Computed values

## amorphous InGaZnO₄ quenched at 270 K/ps, O atom (bonded to 2 In and 1 Ga at 1.84 to 2.13 Å), undefected host, quenched structure no. 8
r2SCAN results
remark: such values missed their lab check; a learned potential made the glass
¹⁷O quadrupolar coupling constant C_Q: 5.09 MHz
quadrupole asymmetry parameter η: 0.42

## gas-phase dissociative electron attachment e⁻ + BMe2Et → BMeEt + CH3⁻
PBE0-D3(BJ)//ωB97X-D3(BJ) results
remark: not checked against measurements
0 K thermochemical threshold energy: 4.35 eV

## ferroelectric orthorhombic HfO₂, C at an interstitial site, chemical potentials referenced to the elemental phases
HSE06 results
remark: a lower state may be missing; not checked against measurements
formation energy for EF in the middle of the band gap: 5.69 eV
lowest-formation-energy charge state at midgap: 2 e
E_f(q = +4, EF = E_VBM): -5.64 eV
E_f(q = +2, EF = E_VBM): -0.38 eV
E_f(q = +1, EF = E_VBM): 2.92 eV
E_f(q = 0, EF = E_VBM): 6.33 eV

## a-In–Ga–Zn–O with cation ratio In:Ga:Zn = 2:1:2, O atom (bonded to 3 In at 2.07 to 2.13 Å), undefected host, quenched structure no. 4
r2SCAN results
remark: such values missed their lab check; a learned potential made the glass; the sign means little, as η is near 1
¹⁷O quadrupolar coupling constant C_Q: -4.95 MHz
quadrupole asymmetry parameter η: 0.99